We ran RPBE//rev-vdW-DF2 on NH2* + O* -> NH* + OH* on Al/Sc-terminated Al3Sc (111) (remark: not checked against measurements) and found that its ΔE of reaction with adsorbates at infinite separation is 0.58 eV.

When the elementary step cyclo[CCH2CH2CHCHCH2CH2CH]* → cyclo[CCCH2CH2CHCHCH2CH2]* + H* on the Ru(0001) surface is calculated with optB88-vdW//rev-vdW-DF2 (remark: not checked against measurements), the ΔE of reaction with adsorbates at infinite separation is -0.55 eV.

We ran optB88-vdW//rev-vdW-DF2 on dissociation of adsorbed Al(CH3)2ClF into adsorbed Al(CH3)2F and an adsorbed Cl atom on Al-terminated γ-TiAl(110) (remark: this method puts whole depositions too far uphill) and found that its ΔE of reaction with adsorbates at infinite separation is 0.32 eV.

We ran rev-vdW-DF2//r2SCAN+rVV10 on the reaction HfCpCl3 → C5H4Cl3Hf* + H* (by C-H scission; HfCpCl3 = trichloro(cyclopentadienyl)hafnium) on clean platinum (111) surface (in-plane cell area 1.07 nm²) (remark: not checked against measurements; its electronic state is in doubt) and found that its reaction energy before product desorption, relative to the separated reactants, with the surface annealed is -1.55 eV.

When Mo(CH3)F5* → MoF5* + CH3* on Mo(321) is calculated with optB88-vdW//rev-vdW-DF2 (remark: this method puts whole depositions too far uphill), the ΔE of reaction with adsorbates at infinite separation is -1.62 eV.

When the surface reaction SiF2N(CH3)2* → SiFN(CH3)2* + F* on the Ni-terminated δ-Ni2Si(100) surface (axes b < a < c) is calculated with optB88-vdW//rev-vdW-DF2 (remark: not checked against measurements), the ΔE of reaction with adsorbates at infinite separation is 0.73 eV.

When SiCl3CH3(ads) → SiCl2CH3(ads) + Cl(ads) on Si-terminated CoSi2(111) is calculated with r2SCAN+rVV10//rev-vdW-DF2 (remark: not checked against measurements), the ΔE of reaction with adsorbates at infinite separation is -0.82 eV.

When the reaction O-H* + MoO2Cl2 → O-MoO2Cl* + HCl on TiN(111) capped by 1 ML O in the next-layer N positions, with one in three O bearing H (in-plane cell area 0.93 nm²) is calculated with RPBE//r2SCAN+rVV10 (remark: not checked against measurements), the energy of the adsorbed products relative to the separated reactants is 0.31 eV, the reaction energy from the separated reactants to the separated products is 0.39 eV and the desorption energy E_des of the gas-phase product is 0.08 eV.

We ran ωB97M-V//r2SCAN+rVV10 on the etch step *Hf + *OH + HF(g) + NH3(g) → *Hf-F + H2O(g) + NH3(g) (HF turning OH into H2O, with NH3 as the proton's relay) on aminated monoclinic HfO2(001) with 3.8 nm⁻² of bridging NH2 and 3.8 nm⁻² of bridging OH (1.06 nm² slab cell) (remark: not checked against measurements; other bonds change too; the surface is metastable, as it has a lower form) and found that its reaction energy from the separated reactants to the separated products is -0.29 eV, its energy change from the separated reactants to the products as adsorbed, desorption not included is -1.86 eV and its E_des of both gaseous products is 1.57 eV.

When the reaction O-H* + HfCp(NMe2)3 → O-Hf(C5H5)(NMe2)2* + HNMe2 (HfCp(NMe2)3 = (cyclopentadienyl)tris(dimethylamido)hafnium) at a full inhibitor layer of 1,2,4-triazole (bound by triazole + OH* → C2H2N3* + H2O; 3.4 per nm²) on a-SiO2 slab with 4.1 surface OH per nm² (in-plane cell area 1.45 nm²) is calculated with ωB97M-V//r2SCAN+rVV10 (remark: not checked against measurements; a spectator ligand has slipped on or left its metal; one patch of a glass that a learned potential made; the slab has a lower form), the energy of the adsorbed products relative to the separated reactants is -0.01 eV.

We ran RPBE//rev-vdW-DF2 on dissociation of adsorbed BHOC(CH3)(CHC(CH3)(O)) into acac* and BH* on Ir(111) (acac: acetylacetonate) (remark: not checked against measurements) and found that its ΔE of reaction with adsorbates at infinite separation is -0.04 eV.

We ran HSE06-D3(BJ)//r2SCAN+rVV10 on the reaction Cl* + H* → HCl(g) (recombinative desorption) at the two atoms of one dimer (Si-Cl and Si-H) on otherwise H-terminated Si(001)-2×1 with −1.5% in-plane strain (in-plane supercell area 2.29 nm²) (remark: not checked against measurements) and found that its reaction energy including product desorption is 3.03 eV, its surface reaction energy excluding product desorption is 2.71 eV and its desorption energy E_des (gaseous product) is 0.32 eV.

We ran RPBE//r2SCAN+rVV10 on the reaction W(CO)6 → W(CO)5* + CO* (dissociative adsorption) on pristine W(110) surface (in-plane supercell area 1.13 nm²) (remark: not checked against measurements) and found that its reaction energy with the separated reactants as the zero of energy, to the product is -2.57 eV.

We ran optB88-vdW//rev-vdW-DF2 on the reaction SiH4* + Br* → SiH3* + HBr* on Si-terminated C49-TiSi2(021) (axes a < c < b) (remark: not checked against measurements) and found that its ΔE of reaction with adsorbates at infinite separation is 0.63 eV.

We ran HSE06-D3(BJ)//r2SCAN+rVV10 on the reaction Mo(CO)5* + H2 → Mo(CO)4(H2)* + CO on amorphous WO3 with 4.1 OH per nm² (a model of tungsten's native oxide), carrying the product of Mo(CO)6 → Mo(CO)5* + CO (in-plane cell area 1.46 nm²) (remark: not checked against measurements; one patch of a glass that a learned potential made; the precursor's own reaction is doubtful; the reference surface relaxed to a lower form) and found that its energy of the adsorbed products relative to the separated reactants is 0.66 eV, its reaction energy from the separated reactants to the separated products is 0.93 eV and its desorption energy E_des of the gas-phase product is 0.27 eV.

When the formation of N(CH3)2* and SiCl3* from SiCl3N(CH3)2* on (10-11)-oriented hexagonal MoSi2 with a terminating Si layer is calculated with RPBE//rev-vdW-DF2 (remark: not checked against measurements), the ΔE of reaction with adsorbates at infinite separation is -0.18 eV.

When the reaction O-H* + MoO2Cl2 → O-MoO2Cl* + HCl at a full inhibitor layer of trichloro(propyl)silane (bound by Si(nPr)Cl3 + H* → SiC3H7Cl2* + HCl; 2.7 per nm²), less one molecule per cell, on amorphous Al2O3 with 7.2 OH per nm² (1.11 nm² cell) is calculated with ωB97M-V//r2SCAN+rVV10 (remark: not checked against measurements; one patch of a glass that a learned potential made; the slab has a lower form), the energy of the adsorbed products relative to the separated reactants is -0.87 eV and the reaction energy from the separated reactants to the separated products is -0.40 eV.

We ran RPBE//rev-vdW-DF2 on the elementary step C2H5* → CH3* + CH2* on RhAl(110) with mixed Al/Rh termination (remark: not checked against measurements) and found that its ΔE of reaction with adsorbates at infinite separation is 0.80 eV.

When the reaction Si-O + H2O → Si-OH + H-O of one molecule with one Si-O bond in borophosphosilicate glass (Si28B6P4O75, B:P:Si = 3:2:14) (one typical bond, r = 1.61 Å, θ(Si–O–Si) = 144°, nearest neighbors of attacked Si: 4 O, of leaving O: 2 Si) is calculated with rev-vdW-DF2 on r2SCAN+rVV10 geometries (remark: the same calculation in r2SCAN+rVV10 missed its lab check on reaction energies; the glass is a bond-switching model), the energy of reaction from the separated gas molecule and glass, negative when energetically favored is 0.35 eV.

When Ta(CH3)3* → Ta(CH3)2* + CH3* on TaN(10-11) (ε phase, N-term.) is calculated with optB88-vdW//rev-vdW-DF2 (remark: this method puts whole depositions too far uphill), the ΔE of reaction with adsorbates at infinite separation is -0.39 eV.

We ran rev-vdW-DF2 on CH3CHCH(ads) → CH2CHCH(ads) + H(ads) on Si-terminated NiSi2(111) (remark: not checked against measurements) and found that its ΔE of reaction with adsorbates at infinite separation is 0.10 eV.

When the reaction Al-O + NH3 → Al-NH2 + H-O of one molecule with one Al-O bond in amorphous Zr2Al2O7 network (single site picked for low TS energy, d(Al–O) = 1.85 Å, attacked Al coordination 5 O, leaving O coordination 1 Al + 3 Zr, angles to the bond at that O = 91°, 101°, 110°) is calculated with r2SCAN on r2SCAN+rVV10 geometries (remark: the same calculation in r2SCAN+rVV10 missed its lab check on reaction energies; a learned potential made the glass; other bonds change too; the search is unsure in glasses with a metal; the attacked bond doesn't fully break), the energy of reaction from the separated gas molecule and glass, negative when energetically favored is 1.05 eV.

When hydrogenation of the surface acac ligand to Hacac* by N2H4*, leaving NH2NH*, on Rh(211) (Hacac: acetylacetone (enol), acac: acetylacetonate) is calculated with r2SCAN+rVV10//rev-vdW-DF2 (remark: not checked against measurements; the slab's lower magnetic state isn't used), the ΔE of reaction with adsorbates at infinite separation is -0.12 eV.

We ran r2SCAN+rVV10//rev-vdW-DF2 on the surface reaction SiCl2SiCl3(a) → SiCl3(a) + SiCl2(a) over Si-terminated PtSi(011) (axes b < a < c) (remark: not checked against measurements) and found that its ΔE of reaction with adsorbates at infinite separation is -0.56 eV.